Computed values

1. KMgAgSe2 (space group Cmme), neutral Ag-on-Mg antisite, 30-atom cell, from the pure elements: N12 formation enthalpy 2.5 eV
2. (001)-oriented CoNi2Sn4 surface (space group C2/m), 10.0 Å film: PBEsol+DMFT largest screened d-shell local moment in the paramagnetic phase 0.138 μ_B, largest instantaneous d-electron local moment 1.358 μ_B, quasiparticle mass enhancement 1.221
3. CoCuAl2 (space group Fm-3m): WC N(E) within ~0.4 eV of E_F 0.522 states/eV per atom
4. Ag2CdSnSSe3 (space group Cm), Fe substituting for Sn, 1 in 4: LDA theoretical E_LUMO − E_HOMO 0.000 eV
5. (101)-oriented HfZr4C4 surface (space group I4/m), 11.8 Å film: HSE06 workfunction 2.9 eV
6. Fe4NiGa2 (space group R-3m), neutral carbon interstitial defect, 28-atom cell: PBEsol (remark: doubtful) total magnetization of the cell 32.35 μ_B
7. Mg3Y2 (space group P4/mmm), neutral missing magnesium atom (site 4 of 4), 40-atom cell: OFR2 N(E) within ~0.4 eV of E_F 0.898 states/eV per atom
8. WMo2ReSe8 (space group Pm): HSE06+D3(BJ) N(E) within ~0.4 eV of E_F 0.278 states/eV per atom
9. Ta3Nb2Au (space group Cmmm): MS-PBEl N(E) within ~0.4 eV of E_F 0.853 states/eV per atom
10. TaFeGe (space group P63mc), substitutional niobium on the tantalum site, 1 in 12: r2SCAN substitution energy -0.2 eV
11. MgAc2NiO6 (space group Fm-3m), substitutional sulfur on the oxygen site, 1 in 24: r2SCAN a-axis lattice constant 7.909 angstrom, avg. dopant–NN distance (2 neighbors) 2.168 angstrom, change in cell volume per atom 3.667 %
12. ZrRuAl (space group P-62m): PET-OMat-S (machine-learned potential) elastic constant C44 71.81 GPa, Voigt-Reuss-Hill Poisson ratio ν_VRH 0.346, longitudinal wave speed c_L in a polycrystal 5.523 km/s, isotropic aggregate V_S 2.681 km/s, θ_D from elastic constants 347.5 K
13. B2CV6 (space group R-3): WC N(E) within ~0.4 eV of E_F 0.788 states/eV per atom
14. ScGaAl8N10 (space group C2/m): PET-OMat-S (machine-learned potential) isotropic aggregate V_S 6.304 km/s, θ_D from elastic constants 1002 K
15. Ti2SbTe2 (space group R-3m), 2D sheet, 2 layers: r2SCAN+SOC workfunction 4.8 eV
16. SnSiO4 (space group Cc): r2SCAN CBM effective mass 0.53 m_e
17. Sr2SbAsO6 (space group C2/m): HSE06 CBM effective mass 0.31 m_e
18. BaAu2InSn (space group I-4m2): HSEsol theoretical band gap E_g 0.0 eV
19. Na3LiN12 (space group C2/m): PET-MAD-S 1.6 (machine-learned potential) V/N 13 Å³ per atom
20. TaNbC2 (space group I41/amd): PBEsol (remark: without LO-TO splitting) highest optical phonon frequency at Γ 625 cm⁻¹
21. (100)-oriented ZrGa2Al surface (space group I-4m2), 3.9 Å film: PBEsol surface energy 1.7 J m⁻²
22. (11-20)-oriented NaYTl2Cl6 surface (space group R-3), 3.8 Å film: HSE06 surface energy 0.3 J m⁻²
23. Sc2InN3 (space group Pmmn), (010) surface, 9.1 Å film: HSE12 electron affinity (EA) 2.0 eV
24. Zr6AuAg (space group I4/mmm): r2SCAN V/N 22 Å³ per atom